Simulation summary

Q: What does LAK give for NaInO2 (R-3m) (-2% uniaxial strain along [11-20])?
A: The electron effective mass is 0.31 m_0.